ordered Sc₀.₆₂₅In₀.₃₇₅N (No. 25) | PBE | unit-cell parameter a: 3.259 Å | lattice constant b: 9.195 Å | unit cell dimension c: 6.464 Å | volumetric mass density: 5.840 g/cm3 | mean NN distance: 2.256 Å | minimum distance from N to its nearest neighbors: 2.215 Å